Simulation summary

monoclinic Pd5Al2 in #15 was studied in EAM (force field), where its volume equals 15.4 Å³ per atom.
Within SevenNet-l3i5 (machine-learned potential), a neutral vacant F site (Va_F) in trigonal potassium hexafluoropalladate(IV) (K2PdF6) in #164 (supercell size: 27 atoms, reference: pure elements) is found to have a formation energy of 2.26 eV.
Within DFT-PBEsol, the (11-20) surface of Cs3RbK2Sb2 in P3m1 (12.3 Å film) is found to have a mean distance to the nearest neighbour of 3.624 Å, a distance between the film's outermost nuclei of 9.960 Å and a shortest distance between two atoms of 3.350 Å.
triclinic K2In2I5Br in #1 was studied in DFT-HSE06, where its energy of mixing from KInI3 and KInBr3 in the R3 structure equals 3.606 meV/atom.
Within DFT (LDA), hexagonal WPt3 in #194 (remark: doubtful: it includes the strain energy of another functional's geometry) is found to have a formation energy of -0.24 eV per atom.
Within r2SCAN-L, tetragonal CaPd2Au4 in #139 is found to have a formation energy of -0.43 eV per atom.
Within TM, a substitutional Bi impurity at the Sn site (Bi_Sn) in tetragonal HfNi6Sn in #123 (1 of 4 replaced) (remark: doubtful: the average over energy may be far from the value at the Fermi level itself, and can even change the other way) is found to have a density of states within about 0.4 eV of the Fermi level of 0.499 states/eV per atom.
rhombohedral Mo3Co3Al2 in #155 was studied in EAM (force field), where its shear modulus (Hill average) equals 50.20 GPa, its Young's modulus (Hill average) equals 134.4 GPa, its elastic constant C11 equals 218.3 GPa, its elastic constant C12 equals 110.6 GPa, its elastic constant C13 equals 106.3 GPa and its elastic constant C33 equals 177.9 GPa.
Within MS0, a substitutional Zn impurity at the Al site (Zn_Al) in orthorhombic CaAl2Se4 in #66 (1 of 12 replaced) (remark: doubtful: it includes the strain energy of another functional's geometry) is found to have a substitution energy of 2.45 eV.
Within DFT-r2SCAN, La2RhPtP2 in P-6m2 is found to have a formation energy of -1.48 eV per atom.
Within DFT (LDA), a substitutional Cu impurity at the Pt site (Cu_Pt) (next to 12 Pt) in cubic MgPt7 in #225 (1 of 28 replaced) is found to have a density of states within about 0.4 eV of the Fermi level of 1.010 states/eV per atom.
Within DFT-r2SCAN, Rb4K8SbAsBi2 in Imm2 is found to have a volume of 45.3 Å³ per atom.
Within optB88-vdW, hexagonal Y10Ga3As3 in #189 (remark: doubtful: it includes the strain energy of another functional's geometry) is found to have a formation energy of -0.88 eV per atom.
A free-standing 2D crystal of monoclinic TiMoSeTe3 in #12 (2 monolayers) was studied in TM, where its density of states within about 0.2 eV of the Fermi level equals 0.709 states/eV per atom.
Within HISS, the (101) surface of NbRh5In4 in P4/mmm (11.9 Å film) is found to have a calculated band gap of 0.00 eV.
A sheet of NbSe2Br2 in C2/m (1 layer) was studied in HISS+SOC, where its electron affinity equals 3.73 eV.
A substitutional Sn impurity at the Nb site (Sn_Nb) (site 2 of 2) in triclinic Nb2MoO8 in #1 (1 of 6 replaced) was studied in optB88-vdW (remark: doubtful), where its net spin moment of the cell equals 0.103 μB and its largest spin moment on one atom equals 0.019 μB.
Within DFT-PBEsol, a substitutional Ru impurity at the In site (Ru_In) in CuAu-type copper indium sulfide (1 of 8 replaced) is found to have a substitution energy of 2.10 eV.
Within DFT-r2SCAN, a substitutional Sb impurity at the Fe site (Sb_Fe) in hexagonal Na6FeS4 in #186 (1 of 4 replaced) (remark: doubtful: the run may have ended in a false, metastable or unconverged electronic or spin state) is found to have a density of states within about 0.4 eV of the Fermi level of 0.208 states/eV per atom and a spin polarisation near the Fermi level of -92.64 %.
Within LAK, Nb2C in Pnma is found to have a density of states within about 0.4 eV of the Fermi level of 0.312 states/eV per atom.
The (11-20) surface of Ca2MgS3 in P-3m1 (9.7 Å film) was studied in MS0, where its calculated band gap equals 2.71 eV.
monoclinic WTiSiGe3 in #5 was studied in DFT-r2SCAN, where its reflectance at 589 nm equals 54.51 %, its refractive index at 589 nm equals 4.326, its extinction coefficient at 589 nm equals 3.109, its refractive index at 193 nm equals 1.995 and its extinction coefficient at 193 nm equals 3.457.
Au2InSn in R3m was studied in PET-OMat-S (machine-learned potential), where its formation energy equals -0.17 eV per atom.
Fe2Pd2Ni5 in C2/m was studied in EAM (force field), where its elastic Debye temperature equals 342.4 K.
A substitutional Ag impurity at the Ni site (Ag_Ni) (site 1 of 2) in rhombohedral CaNi4O8 in #166 (1 of 8 replaced) was studied in BEEF-vdW, where its density of states within about 0.4 eV of the Fermi level equals 0.495 states/eV per atom, its spin polarisation near the Fermi level equals 34.56 %, its net spin moment of the cell equals 2.897 μB and its largest spin moment on one atom equals 1.149 μB.
Within DFT-r2SCAN, a substitutional Cd impurity at the Ti site (Cd_Ti) in tetragonal STO (1 of 8 replaced) (remark: doubtful: the moment doesn't fit the electron count, so bands are partly filled on this k-mesh) is found to have a net spin moment of the cell of 1.111 μB and a largest spin moment on one atom of 0.064 μB.
The (11-20) surface of TlCrOsO6 in P312 (7.6 Å film) was studied in EV93, where its electron affinity equals 5.14 eV.
Within DFT (LDA), AlGaSb2O8 in Cm (remark: doubtful: it includes the strain energy of another functional's geometry) is found to have an energy of mixing from GaSbO4 and AlSbO4 in the C2/m structure of 3.462 meV/atom.
Within PBEsol+D3(BJ), cubic SrPbAl2O6 in #225 is found to have a calculated band gap of 0.00 eV.
tetragonal Hf2ZrAl in #123 was studied in DFT-r2SCAN, where its density of states within about 0.4 eV of the Fermi level equals 0.772 states/eV per atom.
orthorhombic scandium tantalate (ScTaO4) in #30 was studied in DFT-r2SCAN, where its onset of strong absorption (10 per μm) equals 4.669 eV, its reflectance at 589 nm equals 15.05 %, its refractive index at 589 nm equals 2.268, its extinction coefficient at 589 nm equals 0.000, its refractive index at 193 nm equals 2.406 and its extinction coefficient at 193 nm equals 1.651.
Within DFT-HSE06, α-cristobalite germania in #92 is found to have a formation energy of -1.68 eV per atom. When GeO2 (phase not stated) is measured, the formation enthalpy is -138.7 kcal/mol (crystalline).